Calculated properties

| Crystal | Symmetry | System | Theory | Result | experiment |
|---|---|---|---|---|---|
| Mo2Nb | Fmmm, orthorhombic | - | PET-MAD-S 1.6 (machine-learned potential) | lowest Γ-point phonon frequency excluding acoustic modes (imaginary reported as negative) 121.1 cm-1 | - |
| GaP4Sb3 | Cm, monoclinic | - | DFT-PBEsol | lowest Γ-point phonon frequency excluding acoustic modes (imaginary reported as negative) 64.24 cm-1 | - |
| TaW2 | P-3m1, trigonal | using the W2Mo cell parameters | DFT-PBE | lowest Γ-point phonon frequency excluding acoustic modes (imaginary reported as negative) 154.6 cm-1 | - |
| zinc tin trioxide | C2/m, monoclinic | - | DFT-r2SCAN | lowest Γ-point phonon frequency excluding acoustic modes (imaginary reported as negative) 77.30 cm-1 | - |
| ordered NiZr0.5Ti0.5O3 | R3, rhombohedral | - | SevenNet-l3i5 (machine-learned potential) | lowest Γ-point phonon frequency excluding acoustic modes (imaginary reported as negative) 157.8 cm-1 | - |
| Ba2TiSnO6 | Fm-3m | - | DFT-PBEsol | lowest Γ-point phonon frequency excluding acoustic modes (imaginary reported as negative) 123.8 cm-1; ⟨ε∞⟩ 5.332 | - |
| ordered AlSe0.5S0.5 | P63mc, hexagonal | - | PBE+D3(BJ) | lowest Γ-point phonon frequency excluding acoustic modes (imaginary reported as negative) 23.45 cm-1 | - |
| Hf3V2 | P3m1, trigonal | - | MACE-MPA-0 (machine-learned potential) | lowest Γ-point phonon frequency excluding acoustic modes (imaginary reported as negative) -26.92 cm-1 | - |
| ordered VGe0.5Sn0.5 | R3m, rhombohedral | - | DFT-PBE | lowest Γ-point phonon frequency excluding acoustic modes (imaginary reported as negative) 84.13 cm-1 | - |
| Co10B4CTe | I422 | - | MACE-MPA-0 (machine-learned potential) | lowest Γ-point phonon frequency excluding acoustic modes (imaginary reported as negative) 76.90 cm-1 | - |
| gallium monotelluride | R3m, rhombohedral | using the GaSe cell parameters | PET-MAD-S 1.6+D3(BJ) (machine-learned potential) | lowest Γ-point phonon frequency excluding acoustic modes (imaginary reported as negative) 51.39 cm-1 | - |
| α-quartz silicon(IV) oxide | - | -3% biaxial strain parallel to (0001) | DFT-PBEsol | lowest Γ-point phonon frequency excluding acoustic modes (imaginary reported as negative) 133.1 cm-1; ⟨ε∞⟩ 2.562 | unstrained SiO2 (α-quartz, P3121): electronic permittivity 2.4 |